Au3InAl2 (P4/mmm)
functional: PBEsol
remark: without LO-TO splitting
top optical phonon: 263 cm-1

Ca5B3O9F (Cm), +0.75% uniaxial strain along [010]
functional: PBEsol
remark: without LO-TO splitting
top optical phonon: 1321 cm-1